Calculated properties

1. Sr2SnMnO6 [P-3m1]: PBEsol (remark: not the ground state) ΔE_f -2.18 eV atom⁻¹
2. Ca2NiAlO5 [Ima2]: PBE+U ΔE_f -2.74 eV atom⁻¹
3. PbHgSe2 [R-3m]: rSCAN ΔE_f -0.37 eV atom⁻¹
4. TiSi2O6 [C222]: PBEsol ΔE_f -2.92 eV atom⁻¹